{"formula": "Mo dissolved interstitially in a-Si:H with 10% H", "case": "charge state +1, averaged over the lowest-energy site in each cell", "xc": "r2SCAN", "remark": "this method missed its lab check; a learned potential made the glass; charge or spin leaves the guest in some cells", "nearest-neighbor distance of Mo [Å]": 2.04}